- Ge3SnC4 (Pm): vdW-DF2 N(E) within ~0.2 eV of EF 0.287 states/eV per atom
- Nb6MoPd (Cmmm), under 12 GPa: DFT (r2SCAN) N(E) within ~0.2 eV of EF 0.712 states/eV per atom
- Nb5Co2 (I4/mmm): WC N(E) within ~0.2 eV of EF 1.215 states/eV per atom
- Ti4FeRh (P4/mmm), -1% uniaxial strain along [110]: DFT (r2SCAN) N(E) within ~0.2 eV of EF 0.749 states/eV per atom, total energy per atom referenced to zero strain 1.026 meV/atom, stress along the uniaxial loading direction (positive for tension) -1.844 GPa
- VCo2Sn (Fm-3m): DFT (LDA) N(E) within ~0.2 eV of EF 1.484 states/eV per atom, mean Fermi velocity ⟨vF⟩ 1.453 10⁵ m/s, electron spin polarization in an energy window around EF 13.39 %, maximum local spin moment 0.852 Bohr magnetons
- Ir2Ag3Cu2 (C2/m), in the unit cell of Co2Ag3Cu2: TM N(E) within ~0.2 eV of EF 0.861 states/eV per atom
- Hf5MoCo4 (P4/mmm): MS-PBEl N(E) within ~0.2 eV of EF 0.606 states/eV per atom, electron spin polarization in an energy window around EF 30.94 %, maximum local spin moment 1.366 Bohr magnetons
- AgAl (P2_13): WC N(E) within ~0.2 eV of EF 0.214 states/eV per atom
- Cd3SnS3Se (P4/mmm), in the unit cell of Cd3ZnS3Se: WC N(E) within ~0.2 eV of EF 0.159 states/eV per atom
- Hf3ZrC2Te2 (P3m1): DFT-PBEsol N(E) within ~0.2 eV of EF 0.226 states/eV per atom, shear modulus (VRH average) 105.5 GPa, aggregate Young's modulus Y (VRH) 257.5 GPa, elastic constant C11 272.6 GPa, elastic constant C12 80.42 GPa, elastic constant C13 97.32 GPa
- Sc4CoCu2Ga (R-3m), +2.4% biaxial strain parallel to (10-10): SG4 N(E) within ~0.2 eV of EF 0.643 states/eV per atom
- Ti2VAu (P4/mmm): DFT (LDA) N(E) within ~0.2 eV of EF 1.104 states/eV per atom, mean Fermi velocity ⟨vF⟩ 2.970 10⁵ m/s
- CrPt4Ag3 (I4/mmm): DFT (r2SCAN) N(E) within ~0.2 eV of EF 0.504 states/eV per atom, electron spin polarization in an energy window around EF 17.30 %, maximum local spin moment 3.255 Bohr magnetons
- Ba2TaGeO6 (P4/mmm), on the lattice of Ba2TaSnO6: DFT-PBEsol N(E) within ~0.2 eV of EF 0.081 states/eV per atom, shear modulus (VRH average) 74.20 GPa, aggregate Young's modulus Y (VRH) 179.8 GPa, elastic constant C11 227.8 GPa, elastic constant C12 66.75 GPa, elastic constant C13 57.38 GPa
- PtCuAl (Imma), at 2.5 GPa: DFT-PBEsol N(E) within ~0.2 eV of EF 0.373 states/eV per atom
- HfBi (P2_13): DFT (r2SCAN) N(E) within ~0.2 eV of EF 0.435 states/eV per atom, shear modulus (VRH average) 43.09 GPa, aggregate Young's modulus Y (VRH) 113.4 GPa, elastic constant C11 188.4 GPa, elastic constant C12 59.89 GPa, elastic constant C44 32.80 GPa